Relaxed structures from a DFT study of an adlayer of C2H5 on Al/Cu-terminated θ-CuAl2(101)

They can include metastable forms and reference structures, such as a clean host or a free molecule. Learned potentials proposed many of the starting structures, and made any amorphous part.

A slab (Al48C26Cu24H65), relaxed in rev-vdW-DF2 with the first 30 atoms held:
163
Lattice="12.0884 0 0 -3.0221 11.6434 0 0 0 25" pbc="T T F"
Al 3.979 2.763 6
Al 10.023 2.763 6
Al 0.957 6.644 6
Al 7.001 6.644 6
Al -2.065 10.525 6
Al 3.979 10.525 6
Cu 0 1.254 6.348
Cu 6.044 1.254 6.348
Cu 3.022 5.135 6.348
Cu 9.066 5.135 6.348
Cu 0 9.016 6.348
Cu 6.044 9.016 6.348
Al 0.957 3.626 6.696
Al 7.001 3.626 6.696
Al 3.979 7.507 6.696
Al 10.023 7.507 6.696
Al 0.957 11.388 6.696
Al 7.001 11.388 6.696
Al 2.065 1.235 7.896
Al 8.11 1.235 7.896
Al -0.957 5.116 7.896
Al 5.088 5.116 7.896
Al 2.065 8.997 7.896
Al 8.11 8.997 7.896
Cu 3.022 3.607 8.244
Cu 9.066 3.607 8.244
Cu 0 7.488 8.244
Cu 6.044 7.488 8.244
Cu 3.022 11.369 8.244
Cu 9.066 11.369 8.244
Al 10.939 1.96 8.485
Al 1.934 5.891 8.531
Al 7.993 5.929 8.54
Al -1.131 9.8 8.524
Al 4.996 9.846 8.507
Al 5.054 2.161 8.643
Al 0.838 3.41 9.406
Al 0.917 11.369 9.408
Al 3.954 7.536 9.604
Al 10.042 7.471 9.574
Al 7.026 3.675 9.736
Al 7.018 11.244 9.684
Cu 2.867 1.922 10.213
Cu 8.96 2.096 10.203
Cu 5.815 5.885 10.228
Cu 2.85 9.745 10.314
Al 0.848 0.365 10.536
Al 6.977 0.457 10.477
Cu 8.947 9.689 10.483
Al 9.829 4.77 10.579
Al 7.16 7.941 10.597
Al 0.486 8.921 10.618
Al 2.957 4.424 10.805
Cu 1.921 6.832 10.853
Al 11.151 2.372 11.172
Al 5.105 9.7 11.254
Cu 0.122 4.556 11.45
Al 4.805 1.492 11.589
Cu 5.316 3.912 11.576
Cu 0.023 11.312 11.626
Cu 9.055 0.3 11.843
Cu 9.317 7.062 11.843
Cu -0.39 6.95 11.859
Al 7.505 5.476 12.045
Al 4.226 6.505 12.069
Al 7.487 2.527 12.231
Al 1.52 2.469 12.311
Al -1.515 9.278 12.477
Al 7.465 10.096 12.629
Al 2.12 10.299 12.8
Al 1.547 5.617 13.024
H 10.116 1.312 13.11
H 11.63 0.543 13.174
C 4.833 2.862 13.326
H 4.129 1.996 13.407
C 10.589 0.375 13.493
H 4.893 8.435 13.531
H 6.548 0.7 13.58
C 4.266 7.566 13.803
H 6.705 7.947 13.756
H 3.241 7.969 13.778
H 1.145 8.055 13.752
H -1.605 11.335 13.766
H 5.716 2.5 13.858
H 10.649 3.242 13.909
H 4.506 4.967 13.895
Al -1.516 5.914 13.927
H 6.155 6.009 13.936
H 8.401 8.217 13.914
C 6.987 5.295 13.962
H 3.102 3.925 14.103
H 6.519 4.321 14.082
C 7.424 8.708 14.081
C 1.212 9.086 14.138
H 0.175 9.452 14.077
H 9.09 10.376 14.137
C 3.135 11.442 14.061
H 8.496 1.386 14.18
C 8.012 2.368 14.187
H 8.834 3.096 14.224
C 4.193 3.957 14.171
C -1.903 10.35 14.165
H 5.134 10.64 14.228
C 1.597 2.07 14.309
H -0.033 4.098 14.395
H 0.656 1.521 14.466
C 10.97 4.061 14.573
H 5.345 0.135 14.734
H 3.103 0.503 14.722
H 1.385 3.057 14.738
C 4.25 10.797 14.867
C 10.473 0.447 15.021
C 1.587 5.908 15.027
H 2.224 6.793 15.109
C 2.696 1.425 15.162
H 4.475 3.835 15.23
C 7.838 5.584 15.18
H 0.575 6.316 15.178
H 8.246 6.595 15.158
C 4.613 7.137 15.235
H -0.689 7.931 15.175
H 9.685 7.867 15.172
H 10.406 1.488 15.347
H 3.537 2.097 15.35
H 8.672 4.878 15.284
H 3.977 9.819 15.268
H 5.687 7.014 15.389
C -1.523 7.254 15.403
H 6.58 11.568 15.422
H 11.357 0.017 15.502
C 7.231 2.433 15.509
H 4.137 6.197 15.532
H 6.419 1.696 15.557
C 7.248 9.005 15.574
C 1.601 9.123 15.621
H 6.797 3.415 15.726
C -1.55 10.301 15.652
H 4.562 11.419 15.725
H 2.566 8.65 15.826
H 6.26 9.426 15.8
H -0.475 10.292 15.853
H 4.297 7.897 15.967
H 7.996 9.707 15.954
H 1.668 10.155 16
C 10.76 3.728 16.056
H 7.254 5.5 16.116
H 2.302 1.165 16.156
C 1.885 5.01 16.233
H 7.346 8.09 16.183
H -1.986 9.438 16.159
H -1.95 11.194 16.158
H 7.913 2.201 16.346
H 9.717 3.474 16.295
H 1.219 4.143 16.308
H 2.914 4.632 16.255
H 0.864 8.597 16.251
H -0.709 2.87 16.372
H -1.051 4.566 16.701
C -1.528 6.949 16.904
H 1.746 5.595 17.16
H 9.729 6.289 17.197
H -0.594 6.472 17.236
H -1.632 7.874 17.5

A slab (Al48C26Cu24H65), relaxed in rev-vdW-DF2 with the first 30 atoms held:
163
Lattice="12.0884 0 0 -3.0221 11.6434 0 0 0 25" pbc="T T F"
Al 3.979 2.763 6
Al 10.023 2.763 6
Al 0.957 6.644 6
Al 7.001 6.644 6
Al -2.065 10.525 6
Al 3.979 10.525 6
Cu 0 1.254 6.348
Cu 6.044 1.254 6.348
Cu 3.022 5.135 6.348
Cu 9.066 5.135 6.348
Cu 0 9.016 6.348
Cu 6.044 9.016 6.348
Al 0.957 3.626 6.696
Al 7.001 3.626 6.696
Al 3.979 7.507 6.696
Al 10.023 7.507 6.696
Al 0.957 11.388 6.696
Al 7.001 11.388 6.696
Al 2.065 1.235 7.896
Al 8.11 1.235 7.896
Al -0.957 5.116 7.896
Al 5.088 5.116 7.896
Al 2.065 8.997 7.896
Al 8.11 8.997 7.896
Cu 3.022 3.607 8.244
Cu 9.066 3.607 8.244
Cu 0 7.488 8.244
Cu 6.044 7.488 8.244
Cu 3.022 11.369 8.244
Cu 9.066 11.369 8.244
Al 11.124 2.105 8.532
Al 5.075 2.11 8.581
Al 2.088 5.99 8.594
Al 8.103 6.001 8.576
Al -1.074 9.775 8.56
Al 5.076 9.852 8.585
Al 0.955 3.619 9.689
Al 7.027 3.699 9.734
Al 0.942 11.251 9.677
Al 7.051 11.336 9.729
Al 4.013 7.458 9.805
Al 10.025 7.478 9.983
Cu 0.032 5.934 10.127
Cu 2.975 2.015 10.151
Cu 9.051 2.06 10.167
Cu 2.992 9.836 10.211
Cu 5.996 6.002 10.281
Cu 9.034 9.804 10.263
Al 1.016 0.443 10.43
Al 7.163 0.463 10.471
Al 3.705 4.514 10.534
Al 9.893 4.478 10.483
Al 0.971 8.199 10.529
Al 7.103 8.202 10.459
Al 11.225 2.078 11.299
Al 5.081 1.881 11.414
Al -0.905 9.717 11.546
Al 5.161 9.782 11.46
Cu 5.774 4.217 11.845
Al 8.035 5.893 11.832
Cu 3.254 0.249 11.909
Cu -0.159 4.278 11.908
Cu 9.31 0.404 12.031
Al 1.868 5.902 12.044
Cu 3.069 8.144 11.951
Al 7.66 2.642 12.169
Al 1.811 2.757 12.211
Cu -1.518 6.236 12.198
Al 7.773 10.233 12.41
Al 2.375 10.609 12.731
Al 4.711 6.451 12.94
H -2.065 10.489 13.164
H 1.762 0.321 13.271
H 10.976 1.636 13.421
C -1.046 10.878 13.354
H 11.85 0.185 13.489
H 5.092 3.812 13.615
H 7.799 8.059 13.558
H 9.42 8.641 13.566
C 10.824 0.56 13.657
H 6.461 1.134 13.656
H 2.179 8.019 13.698
H 0.713 8.907 13.689
H 7.032 4.767 13.84
C 7.521 5.745 13.766
H 5.919 8.582 13.755
C 8.386 8.947 13.827
H 3.532 4.433 13.942
H 6.718 6.489 13.89
H 0.599 6.724 13.895
C 1.784 9.034 13.921
H 8.764 1.587 14.039
C 8.361 2.606 14.032
H 9.256 3.253 13.957
C 4.588 4.722 14.039
C 6.23 0.158 14.106
H 0.764 4.912 14.063
C 1.3 5.879 14.053
H 4.231 8.726 14.066
C 1.918 2.443 14.207
C 5.075 8.033 14.206
H 5.258 11.088 14.236
H 3.571 1.024 14.324
H 1.049 1.797 14.425
H 1.654 3.4 14.675
H 5.397 0.371 14.801
Al -0.974 5.639 14.769
H 9.065 6.798 14.83
C -0.711 10.552 14.799
C 3.171 1.886 14.869
H 3.977 2.62 14.889
H -0.684 3.07 14.905
C 8.45 5.903 14.939
C 4.398 11.281 14.897
H 9.078 5.006 15.042
H -0.825 9.484 15.011
H 3.009 6.675 15.143
H 0.303 10.837 15.075
C 10.544 0.523 15.172
C 7.62 2.807 15.349
C 2.139 6.029 15.305
C 8.263 9.213 15.326
H 6.645 2.302 15.362
C 2.013 9.229 15.435
H 4.176 10.339 15.403
H 10.011 1.421 15.494
C 5.018 4.775 15.516
H -1.387 11.1 15.478
H 6.938 11.307 15.498
H 7.44 3.854 15.587
H 2.506 5.053 15.631
H 6.015 5.201 15.645
H 7.242 9.483 15.603
H 7.743 0.341 15.679
H 11.496 0.512 15.729
C -0.912 3.834 15.665
C 5.319 7.883 15.715
H -1.577 7.964 15.69
H 8.917 10.025 15.658
H 2.956 8.781 15.763
H 2.034 10.278 15.753
H 2.982 1.569 15.91
H 7.924 5.993 15.908
H 6.243 7.336 15.94
H 8.519 8.331 15.931
H 10.152 3.601 16.002
H 5.039 3.772 15.972
H 1.217 8.745 16.016
H 4.345 5.379 16.125
H 1.57 6.447 16.149
C -1.028 7.119 16.127
H 8.205 2.396 16.192
H 4.503 7.362 16.231
H 5.408 8.871 16.198
H -0.017 7.508 16.303
H 1.072 3.839 16.652
C 0.015 3.64 16.877
H -0.036 2.603 17.256
H 9.532 6.156 17.418
C -1.65 6.776 17.493
H -0.264 4.298 17.711
H -0.941 6.22 18.123
H -1.93 7.685 18.053

A slab (Al48C28Cu24H70), relaxed in rev-vdW-DF2 with the first 30 atoms held:
170
Lattice="12.0884 0 0 -3.0221 11.6434 0 0 0 25" pbc="T T F"
Al 3.979 2.763 6
Al 10.023 2.763 6
Al 0.957 6.644 6
Al 7.001 6.644 6
Al -2.065 10.525 6
Al 3.979 10.525 6
Cu 0 1.254 6.348
Cu 6.044 1.254 6.348
Cu 3.022 5.135 6.348
Cu 9.066 5.135 6.348
Cu 0 9.016 6.348
Cu 6.044 9.016 6.348
Al 0.957 3.626 6.696
Al 7.001 3.626 6.696
Al 3.979 7.507 6.696
Al 10.023 7.507 6.696
Al 0.957 11.388 6.696
Al 7.001 11.388 6.696
Al 2.065 1.235 7.896
Al 8.11 1.235 7.896
Al -0.957 5.116 7.896
Al 5.088 5.116 7.896
Al 2.065 8.997 7.896
Al 8.11 8.997 7.896
Cu 3.022 3.607 8.244
Cu 9.066 3.607 8.244
Cu 0 7.488 8.244
Cu 6.044 7.488 8.244
Cu 3.022 11.369 8.244
Cu 9.066 11.369 8.244
Al 1.934 5.865 8.521
Al 7.936 5.89 8.522
Al -0.946 9.902 8.53
Al 4.982 2.023 8.589
Al 11.033 2.05 8.607
Al 5.133 9.945 8.567
Al 3.911 7.472 9.392
Al 9.95 7.437 9.452
Al 0.961 3.518 9.624
Al 6.955 3.556 9.591
Al 1.07 11.312 9.891
Al 7.079 11.352 9.941
Cu -0.216 5.944 10.145
Cu 9.07 9.697 10.221
Cu 3.095 9.801 10.215
Cu 2.972 1.913 10.312
Cu 8.957 2.087 10.274
Cu 5.724 6.007 10.289
Al 1.263 7.939 10.378
Al 0.87 0.47 10.464
Al 6.893 0.647 10.542
Al 7.132 7.986 10.499
Al 3.664 4.308 10.563
Al 9.52 4.757 10.641
Al -0.854 9.413 11.251
Al 5.212 9.875 11.409
Cu -0.389 4.079 11.588
Al 10.955 1.799 11.666
Cu 5.838 4.135 11.666
Cu 3.477 7.837 11.682
Al 1.608 5.644 11.847
Cu 9.345 7.57 11.801
Cu 2.816 0.054 12.016
Al 4.97 1.86 12.021
Al 1.621 9.81 12.246
Al 1.693 2.811 12.293
Al 7.73 9.753 12.318
Cu 9.129 0.316 12.394
Al 7.866 3.076 12.354
Al 7.413 5.955 12.439
Al 4.314 5.726 12.767
H -2.307 11.394 13.13
Al 10.371 5.584 13.157
H 6.826 0.087 13.293
H 4.183 10.056 13.267
H 0.011 6.661 13.42
H -1.61 9.837 13.374
H 11.542 0.973 13.523
H 10.539 2.42 13.549
C -1.394 10.912 13.501
C 1.083 6.463 13.609
H 1.473 7.489 13.597
H 9.25 8.313 13.637
H 3.274 8.458 13.598
C 4.616 11.034 13.555
H 3.724 0.518 13.722
C 10.515 1.322 13.748
C 3.909 7.559 13.681
H 5.731 8.726 13.812
C 4.321 1.433 13.896
H 3.548 2.209 13.934
H 6.676 1.918 13.994
C 9.848 7.433 13.953
H 1.14 1.433 14.126
H 8.355 1.581 14.207
C 7.636 2.399 14.236
H 0.323 2.939 14.23
C 1.323 2.503 14.264
H 5.009 3.779 14.282
H 3.306 4.081 14.283
H 5.916 7.084 14.347
C 5.212 7.917 14.339
C 1.684 9.969 14.258
C 7.777 10.058 14.289
H 6.866 10.659 14.272
H 8.569 10.805 14.303
H 2.308 10.866 14.289
C 4.275 4.58 14.436
H 6.509 4.92 14.442
H 8.207 4.857 14.448
H 3.303 6.953 14.363
H -0.385 8.491 14.408
H 0.67 10.357 14.353
C 7.382 5.576 14.477
H 9.089 6.885 14.516
H -0.748 3.844 14.717
H 9.635 3.796 14.68
C 10.471 4.489 14.844
C -1.167 7.918 14.914
H 0.74 4.882 15.012
C 1.295 5.813 14.952
C -1.212 11.171 15.009
H 2.338 5.566 15.121
C 4.796 10.981 15.077
H 2.451 0.381 15.23
C 4.907 1.301 15.308
C 10.451 1.277 15.291
H 5.874 0.796 15.355
H -0.696 7.082 15.431
H 5.048 8.226 15.384
H 5.5 10.218 15.412
H 8.152 0.288 15.497
C 1.951 9.168 15.534
H -0.784 10.312 15.533
H -2.18 11.37 15.501
H 2.975 8.789 15.63
C 7.823 9.349 15.63
H 3.844 10.738 15.569
H 10.344 0.269 15.694
H 11.384 1.693 15.703
H 9.641 1.886 15.695
C 1.863 2.687 15.685
C 7.53 2.898 15.675
H 1.277 8.317 15.651
H -1.601 8.556 15.698
H 5.043 2.287 15.768
H 2.921 2.444 15.802
H 6.636 3.503 15.848
H 0.993 6.438 15.807
H 6.987 8.669 15.787
H 8.741 8.784 15.798
C 4.368 5.087 15.887
C 7.415 6.193 15.886
H 4.23 0.733 15.969
H 8.383 3.493 16.014
H 4.121 6.152 16.024
H 1.727 3.703 16.063
H 6.513 6.755 16.139
H 8.259 6.862 16.072
C 10.471 4.947 16.311
H 5.374 4.954 16.296
H 1.312 2.024 16.376
H 7.455 2.037 16.364
H 1.781 9.829 16.406
H 7.776 10.101 16.441
H 3.691 4.523 16.548
H 9.796 5.78 16.527
H -0.615 5.251 16.638
H 7.495 5.386 16.632
H 10.173 4.113 16.973

A slab (Al48C28Cu24H70), relaxed in rev-vdW-DF2 with the first 30 atoms held:
170
Lattice="12.0884 0 0 -3.0221 11.6434 0 0 0 25" pbc="T T F"
Al 3.979 2.763 6
Al 10.023 2.763 6
Al 0.957 6.644 6
Al 7.001 6.644 6
Al -2.065 10.525 6
Al 3.979 10.525 6
Cu 0 1.254 6.348
Cu 6.044 1.254 6.348
Cu 3.022 5.135 6.348
Cu 9.066 5.135 6.348
Cu 0 9.016 6.348
Cu 6.044 9.016 6.348
Al 0.957 3.626 6.696
Al 7.001 3.626 6.696
Al 3.979 7.507 6.696
Al 10.023 7.507 6.696
Al 0.957 11.388 6.696
Al 7.001 11.388 6.696
Al 2.065 1.235 7.896
Al 8.11 1.235 7.896
Al -0.957 5.116 7.896
Al 5.088 5.116 7.896
Al 2.065 8.997 7.896
Al 8.11 8.997 7.896
Cu 3.022 3.607 8.244
Cu 9.066 3.607 8.244
Cu 0 7.488 8.244
Cu 6.044 7.488 8.244
Cu 3.022 11.369 8.244
Cu 9.066 11.369 8.244
Al 1.918 5.904 8.512
Al 7.961 5.88 8.523
Al -0.932 9.919 8.536
Al 5.021 2.039 8.586
Al 11.07 2.076 8.57
Al 5.129 9.939 8.561
Al 9.94 7.478 9.425
Al 3.903 7.479 9.487
Al 0.966 3.544 9.723
Al 6.921 3.581 9.699
Al 1.031 11.35 9.892
Al 7.102 11.346 9.9
Cu 2.994 1.967 10.235
Cu 8.925 2.052 10.215
Cu 5.809 5.993 10.189
Cu 9.07 9.714 10.234
Cu -0.3 6.101 10.334
Cu 3.118 9.836 10.253
Al 1.212 8.136 10.391
Al 0.913 0.441 10.453
Al 6.883 0.634 10.546
Al 3.897 4.24 10.543
Al 7.273 7.915 10.465
Al 9.62 4.635 10.613
Al -0.861 9.597 11.282
Al 1.958 5.793 11.354
Al 5.306 9.849 11.375
Al 10.996 1.957 11.466
Cu -0.173 4.206 11.755
Cu 9.577 7.551 11.813
Cu 3.429 7.874 11.816
Cu 5.887 4.346 11.854
Al 4.941 1.866 12.014
Cu 2.877 0.26 12.12
Cu 9.246 0.394 12.287
Al 1.691 2.381 12.343
Al 7.674 2.812 12.325
Al 1.598 9.998 12.256
Al 7.808 9.566 12.382
Al 7.582 6.002 12.481
Al -0.545 6.356 13.047
Al 4.437 5.899 13.155
H 4.296 10.253 13.182
H 7.031 0.287 13.289
H 11.542 0.434 13.296
H 11.421 2.128 13.368
H -1.924 11.3 13.425
H 10.835 3.661 13.515
H 9.675 4.915 13.53
C 4.787 11.184 13.523
C 10.816 1.205 13.552
H 2.534 4.215 13.673
H 3.456 8.819 13.662
H 1.838 6.209 13.81
C 3.989 7.865 13.815
C 1.752 0.398 13.897
H 3.851 2.775 13.942
C 1.669 3.591 13.947
H 0.825 4.285 13.871
C 10.697 4.691 13.861
C 10.1 7.641 13.856
H 9.018 7.805 13.948
H 1.368 7.869 13.895
H 5.898 8.876 13.857
H 1.085 1.263 14.011
C 4.823 2.266 13.992
H 5.558 3.089 14
H -1.723 9.743 14.032
H -0.205 8.889 14.105
H 2.572 11.156 14.092
H 9.129 3.08 14.187
C 1.026 6.862 14.172
C 1.773 10.415 14.189
H 0.875 11.043 14.18
H 8.433 1.536 14.257
C 8.157 2.586 14.271
C 7.965 10.028 14.328
H 7.12 10.72 14.268
H 8.829 10.691 14.281
H 8.127 4.752 14.406
C 5.341 8.131 14.432
C -1.255 8.838 14.4
C 7.54 5.668 14.5
H 5.993 7.249 14.479
H 3.331 7.364 14.53
H 6.518 5.266 14.599
H 10.202 6.796 14.552
C 4.903 11.061 15.05
C 10.679 1.254 15.087
C 4.121 5.249 15.096
H 3.025 5.265 15.104
H 4.393 4.192 15.157
C 4.916 1.535 15.319
H 5.854 0.985 15.434
H 10.46 2.261 15.446
C 1.779 3.131 15.399
C 10.773 4.66 15.397
H 5.787 10.531 15.407
C -1.033 11.613 15.362
H 7.921 0.393 15.543
H 9.906 0.602 15.493
H 4.109 0.821 15.451
H 5.23 8.494 15.462
H -1.291 8.869 15.501
H 4.046 10.512 15.454
H -0.309 10.813 15.509
H 11.627 0.945 15.553
H 2.706 2.588 15.59
C 7.552 2.92 15.644
H 6.607 3.474 15.628
H 2.699 9.035 15.65
C 1.869 9.746 15.552
H 0.942 2.485 15.695
H -0.421 4.139 15.749
C 0.98 6.728 15.702
C 7.978 9.456 15.74
H 9.907 4.136 15.824
H 0.958 9.203 15.818
H -1.981 11.239 15.788
H -1.307 5.653 15.862
C 7.9 6.282 15.854
H 8.913 6.688 15.915
H 8.809 8.776 15.938
H 2.293 0.802 15.999
H 0.88 5.687 16.015
H 7.056 8.937 16.01
H 1.78 3.988 16.092
H 7.218 7.082 16.147
H 7.372 2.011 16.234
H 4.86 2.249 16.163
H 8.248 3.522 16.245
H 1.896 7.112 16.178
H 0.138 7.277 16.153
H 2.014 10.518 16.331
C 4.543 5.913 16.411
H 4.246 6.97 16.489
H 8.081 10.296 16.453
H 7.827 5.509 16.639
H 5.619 5.854 16.604
H 4.042 5.392 17.247

A slab (Al48C28Cu24H70), relaxed in rev-vdW-DF2 with the first 30 atoms held:
170
Lattice="12.0884 0 0 -3.0221 11.6434 0 0 0 25" pbc="T T F"
Al 3.979 2.763 6
Al 10.023 2.763 6
Al 0.957 6.644 6
Al 7.001 6.644 6
Al -2.065 10.525 6
Al 3.979 10.525 6
Cu 0 1.254 6.348
Cu 6.044 1.254 6.348
Cu 3.022 5.135 6.348
Cu 9.066 5.135 6.348
Cu 0 9.016 6.348
Cu 6.044 9.016 6.348
Al 0.957 3.626 6.696
Al 7.001 3.626 6.696
Al 3.979 7.507 6.696
Al 10.023 7.507 6.696
Al 0.957 11.388 6.696
Al 7.001 11.388 6.696
Al 2.065 1.235 7.896
Al 8.11 1.235 7.896
Al -0.957 5.116 7.896
Al 5.088 5.116 7.896
Al 2.065 8.997 7.896
Al 8.11 8.997 7.896
Cu 3.022 3.607 8.244
Cu 9.066 3.607 8.244
Cu 0 7.488 8.244
Cu 6.044 7.488 8.244
Cu 3.022 11.369 8.244
Cu 9.066 11.369 8.244
Al 1.96 5.946 8.444
Al 11.106 2.093 8.523
Al 7.97 5.907 8.528
Al -0.963 9.924 8.495
Al 5.059 9.861 8.504
Al 5.01 2.02 8.638
Al 9.905 7.476 9.491
Al 7.019 11.368 9.637
Al 0.994 3.513 9.665
Al 7.016 3.585 9.738
Al 4.045 7.432 9.772
Al 0.992 11.285 9.871
Cu 9.017 2.071 10.063
Cu 5.915 5.813 10.246
Cu 3.09 9.804 10.238
Cu 9.006 9.815 10.235
Cu 2.963 1.892 10.328
Al 1.461 7.914 10.4
Al 0.78 0.597 10.505
Al 6.991 0.655 10.518
Al 4.254 4.01 10.518
Al 9.806 4.59 10.476
Al 7.067 8.029 10.521
Cu 2.277 5.532 10.853
Al -0.861 9.464 11.181
Al 5.294 9.952 11.192
Cu -0.624 7 11.309
Al 11.089 2.318 11.439
Cu -0.069 4.675 11.557
Cu 9.527 0.529 11.91
Al 7.731 5.666 11.877
Cu 9.172 7.893 11.905
Cu 2.746 0.044 12.067
H 5.229 1.277 12.109
C 6.318 1.371 12.345
H 6.704 2.404 12.303
Al 2.117 3.359 12.289
Al 1.707 9.955 12.268
Al 7.641 9.958 12.375
Cu 5.408 4.876 12.581
Al 1.232 6.503 12.801
H 4.052 6.716 12.869
H 0.507 0.187 13.161
H 10.396 2.988 13.225
Al 10.134 5.942 13.175
H -1.994 10.184 13.245
H 8.806 2.404 13.277
H 4.68 9.108 13.306
C 9.841 2.032 13.392
Al 4.64 2.787 13.422
H 6.101 8.038 13.372
H 3.501 11.123 13.381
C 6.841 0.526 13.485
H 7.942 0.492 13.472
C -1.666 11.205 13.494
H 0.758 1.921 13.71
H 0.175 3.56 13.764
C 4.24 7.065 13.907
C 5.144 8.268 13.865
H 8.923 8.673 13.907
C 1.056 2.942 14.003
C 9.55 7.782 14.05
H -0.716 8.92 14.054
H 4.442 0.484 14.238
Al 7.177 4.568 14.262
H 3.253 7.36 14.28
H 1.459 8.534 14.311
C 1.702 9.606 14.27
C 7.355 10.32 14.342
H 6.31 10.667 14.288
H 7.946 11.239 14.296
H 6.542 0.864 14.482
H 0.752 10.105 14.505
H 3.025 1.406 14.561
H 2.238 5.312 14.639
C 1.426 6.056 14.732
H 8.939 7.191 14.74
C -1.222 8.182 14.678
C 4.104 1.4 14.751
C 10.142 1.646 14.842
H 0.518 5.445 14.824
H -0.53 7.337 14.769
H -1.018 4.213 14.879
H 5.372 8.657 14.864
H 11.164 1.266 14.958
H 9.373 4.3 14.999
C 10.265 4.953 14.963
H 7.022 7.153 15.01
C -1.517 11.297 15.011
H 7.882 2.244 15.14
Al 4.932 5.622 15.097
H 9.462 0.87 15.217
H 3.624 9.376 15.323
H 1.461 0.68 15.377
C 2.674 9.912 15.412
H -0.579 10.87 15.39
H 10.052 2.506 15.52
C 1.247 2.993 15.524
H -2.327 10.753 15.516
H 2.91 10.974 15.502
H 6.25 2.665 15.554
C 7.281 3.053 15.562
C 6.876 6.271 15.648
H 7.884 5.802 15.703
H -1.344 8.607 15.69
C 7.559 9.728 15.74
H 2.183 2.547 15.87
H 1.215 4.015 15.913
H 8.493 9.167 15.872
H 0.429 2.452 16.03
C 1.616 6.827 16.035
H 6.741 9.059 16.027
H 2.611 7.284 16.113
H 0.886 7.635 16.174
C 4.339 1.246 16.257
H 3.22 4.251 16.323
C 10.403 5.628 16.337
H 2.223 9.612 16.374
H 5.404 1.19 16.527
H -0.726 6.141 16.459
H 9.623 6.377 16.544
H 7.565 10.543 16.489
H 3.872 0.318 16.626
C 4.149 4.712 16.681
H 3.909 2.072 16.837
H 4.827 3.861 16.851
H 1.515 6.147 16.898
C 7.687 3.262 17.025
H 8.687 3.702 17.131
H 10.348 4.879 17.145
C 6.639 6.735 17.101
H 5.708 7.316 17.205
H 7.463 7.385 17.437
H 7.702 2.301 17.568
H 6.984 3.916 17.56
H 6.573 5.89 17.793
H 3.568 6.427 17.987
C 3.873 5.373 18.051
H 3.069 4.841 18.586
H 4.757 5.338 18.702
